LiF (100), reaction Li* + CO(g) → Li(CO)* at a top Li atom (originally bonded to 5 F), simulation cell with a 1.18 nm² cross-section parallel to the surface by HSE06-D3(BJ)//r²SCAN+rVV10 (remark: not checked against measurements) -> reaction energy of the ligand's uptake -0.19 eV
HfF4 (amorphous), reaction HfBr2* + F* + HBr(g) → HfBr3* + HF(g) at a top Hf atom (originally bonded to 6 F), simulation cell with a 1.39 nm² cross-section parallel to the surface by r²SCAN+rVV10 (remark: not checked against measurements; a state may be metastable; one site of one small amorphous model) -> reaction energy of the ligand's uptake 0.46 eV
fluorinated (111) facet of bixbyite Y2O3 carrying 3.1 F per square nanometre, reaction Y(acac)* + F* + Hacac(g) → Y(acac)2* + HF(g) at a top Y atom (originally bonded to 3 O and 3 F), simulation cell with a 1.94 nm² cross-section parallel to the surface by HSE06-D3(BJ)//r²SCAN+rVV10 (remark: not checked against measurements; a state may be metastable) -> reaction energy of the ligand's uptake 0.05 eV
am-Al2O3 with 7.2 F per nm² of surface, reaction Al* + pyridine(g) → Al(py)* (py = pyridine) at a top Al atom (originally bonded to 2 O and 2 F), simulation cell with a 1.11 nm² cross-section parallel to the surface by ωB97M-V//r²SCAN+rVV10 (remark: not checked against measurements; one patch of a glass that a learned potential made; the surface is metastable, as it has a lower form) -> reaction energy of the ligand's uptake -1.95 eV
fluorinated m-HfO2(-111) with 18.3 F/nm², reaction Hf* + F* + SiI4(g) → HfI* + SiFI3(g) at a top Hf atom (originally bonded to already come out onto the surface, 6.3 Å from its site, and has 6 F), on a reconstructed surface, cell area 1.31 nm² by rev-vdW-DF2//r²SCAN+rVV10 (remark: not checked against measurements; the surface has many rebuilt forms, and lower ones may exist; the surface is metastable, as it has a lower form) -> reaction energy of the ligand's uptake -0.03 eV
bare anatase TiO2(101), reaction Ti(hfac)3* + Hhfac(g) → Ti(hfac)4* + H* (on O) at a top Ti atom (originally bonded to 5 O), 1.55 nm² cell by rev-vdW-DF2//r²SCAN+rVV10 (remark: not checked against measurements; a state may be metastable; crowded by its periodic images) -> reaction energy of the ligand's uptake -0.02 eV
fluorinated β-Ga2O3(010) with 11.6 F/nm², reaction Ga* + TMEDA(g) → Ga(TMEDA)* (TMEDA = tetramethylethylenediamine) at a top Ga atom (originally bonded to 3 F and 2 O), simulation cell with a 1.37 nm² cross-section parallel to the surface by r²SCAN+rVV10 (remark: not checked against measurements; the surface is metastable, as it has a lower form) -> reaction energy of the ligand's uptake -2.86 eV
LaCl3 (10-10), reaction La(CH3)* + Cl* + CH4(g) → La(CH3)2* + HCl(g) at a top La atom (originally bonded to 8 Cl), simulation cell with a 1.96 nm² cross-section parallel to the surface by rev-vdW-DF2//r²SCAN+rVV10 (remark: not checked against measurements) -> reaction energy of the ligand's uptake 2.92 eV
fivefold-coordinated site on ScF3(100), reaction Sc(NH3)* + NH3(g) → Sc(NH3)2* at a top Sc atom (originally bonded to 5 F), simulation cell with a 1.62 nm² cross-section parallel to the surface by RPBE//r²SCAN+rVV10 (remark: not checked against measurements; a state may be metastable) -> reaction energy of the ligand's uptake 0.20 eV
Ir(111) surface with an adatom, reaction IrCl2(CO)2* + CO(g) → IrCl2(CO)3* at the added Ir atom (originally bonded to 3 Ir), simulation cell with a 1.59 nm² cross-section parallel to the surface by rev-vdW-DF2//r²SCAN+rVV10 (remark: not checked against measurements; a state may be metastable) -> reaction energy of the ligand's uptake -1.21 eV
Cu(111) surface with an adatom, reaction CuCl2* + PMe3(g) → CuCl2(PMe3)* at the added Cu atom (originally bonded to 3 Cu), simulation cell with a 1.37 nm² cross-section parallel to the surface by RPBE//r²SCAN+rVV10 (remark: not checked against measurements; a ligand lies nearer to the terrace than to the adatom; a state may be metastable) -> reaction energy of the ligand's uptake -0.52 eV
ZrF4 (amorphous), reaction ZrCl2* + F* + SiCl4(g) → ZrCl3* + SiFCl3(g) at a top Zr atom (originally bonded to 6 F), simulation cell with a 1.39 nm² cross-section parallel to the surface by rev-vdW-DF2//r²SCAN+rVV10 (remark: not checked against measurements; a state may be metastable; one site of one small amorphous model) -> reaction energy of the ligand's uptake 0.30 eV
AlOF (amorphous), reaction Al* + F* + SiBr4(g) → AlBr* + SiFBr3(g) at a top Al atom (originally bonded to 4 F and 2 O), on a reconstructed surface, cell area 1.39 nm² by rev-vdW-DF2//r²SCAN+rVV10 (remark: not checked against measurements; one site of one small amorphous model) -> reaction energy of the ligand's uptake -0.22 eV
NiF2 (110), reaction Ni(CH3)* + F* + Al(CH3)3(g) → Ni(CH3)2* + AlF(CH3)2(g) at a top Ni atom (originally bonded to 5 F), simulation cell with a 1.20 nm² cross-section parallel to the surface by r²SCAN+rVV10 (remark: not checked against measurements; includes a rearrangement of the surface) -> reaction energy of the ligand's uptake 0.09 eV
GaF3(01-12) plus one GaF3 unit, reaction Ga(acac)* + F* + Sn(acac)2(g) → Ga(acac)2* + SnF(acac)(g) at the added Ga atom (originally bonded to 6 F), simulation cell with a 2.01 nm² cross-section parallel to the surface by rev-vdW-DF2//r²SCAN+rVV10 (remark: not checked against measurements; a state may be metastable) -> reaction energy of the ligand's uptake -1.10 eV
NiCl2(10-14), reaction Ni(SMe2)* + SMe2(g) → Ni(SMe2)2* at a top Ni atom (originally bonded to 5 Cl), 1.44 nm² cell by HSE06-D3(BJ)//r²SCAN+rVV10 (remark: not checked against measurements) -> reaction energy of the ligand's uptake -0.56 eV